Within DFT-PBEsol, neutral Al on the Ga site in trigonal Ga2BAl3N6 [P31m, trigonal] (36-atom cell, from the pure elements) is found to have an E_f of -1.65 eV.
rhombohedral GeSb2Se2Te2 [R-3m, rhombohedral] was studied in MACE-MPA-0 (machine-learned potential), where its B_0 equals 44 GPa.
a cubic Ru2FeSn(110) slab [Fm-3m, cubic] (8.7 Å film) was studied in DFT-PBEsol, where its work function equals 4.66 eV.
Within PET-MAD-S 1.6 (machine-learned potential), trigonal In3Ga2AlP6 [P3m1, trigonal] is found to have a polycrystalline shear modulus in the Voigt-Reuss-Hill approximation of 37.94 GPa, a Young's modulus (Voigt–Reuss–Hill average) of 96.60 GPa, a second-order elastic constant C11 of 127.1 GPa, a second-order elastic constant C12 of 45.77 GPa, a second-order elastic constant C13 of 37.02 GPa and a second-order elastic constant C33 of 144.7 GPa.
Within DFT-PBE, a monoclinic HfVO4(010) slab [Pc, monoclinic] (14.8 Å film) is found to have a magnetic moment of 0.17 μB per atom.
Within PW91, tetragonal TaWC2 [P4/mmm, tetragonal] (remark: doubtful: it includes the strain energy of another functional's geometry) is found to have an excess enthalpy over a mechanical mixture of Fm-3m TaC and Fm-3m WC of -3.685 meV per atom.
Within DFT-PBE, Hg2SSe [P3m1] is found to have a B_0 of 46 GPa.
Within PET-MAD-S 1.6 (machine-learned potential), InGaAlSb3 [P3m1] is found to have a mean atomic volume of 31.1 Å³/atom.